At the r2SCAN level, interstitial N at the coincidence interface of Al3Sc(111) with N-terminated wurtzite AlN(000-1) (one solute atom per 1.16 nm², matched at 4:13 surface cells, rotated by 13.9°, AlN strained by 3.2% and 3.2%) (remark: not checked against measurements; an idealized interface, with no sites tried inside the AlN; the fracture surfaces are metastable; the conductor would break within itself first; includes a transfer of charge that parted faces wouldn't have) shows a free-surface segregation energy from an interstitial site in bulk Al3Sc (negative if bound) (solute on the AlN fracture surface) of 0.34 eV.